With r²SCAN+rVV10, we obtain for a rearranged form of bare monoclinic HfO2(001), after replacing 0.9 O per nm² by S (cell area 1.05 nm²) an E_vac(modified) − E_vac(unmodified), each relative to the potential deep in the slab of 0.13 eV. With r²SCAN+rVV10, we obtain for NiO(100) from a bare start, with 0.7 O per nm² substituted, each by 2 Cl (cell area 1.38 nm²) an E_vac(modified) − E_vac(unmodified), each relative to the potential deep in the slab of 0.76 eV. Calculations on hydroxylated anatase TiO₂(001) with 4.7 × 10¹⁴ terminal OH cm⁻² and 4.7 × 10¹⁴ adsorbed HF cm⁻² (cell area 1.28 nm²) with HSE06//r²SCAN+rVV10 (remark: a rebuilt layer, which a real surface needn't reach) yield an E_vac(modified) − E_vac(unmodified), each relative to the potential deep in the slab of -0.42 eV. Calculations on hydroxylated β-Ga₂O₃(010) (initially 5.8 terminal and 5.8 bridging OH/nm²) with 2.9 OH/nm² replaced by F (cell area 1.37 nm²) with rev-vdW-DF2//r²SCAN+rVV10 yield an E_vac(modified) − E_vac(unmodified), each relative to the potential deep in the slab of 0.76 eV.